{"formula": "barium strontium tantalum oxide (Ba₂Sr₃Ta₄O₁₅)", "sg": "P3m1", "xc": "DFT-r2SCAN", "directional harmonic mean hole mass ⟨1/m_h*⟩⁻¹ [m₀]": 1.553}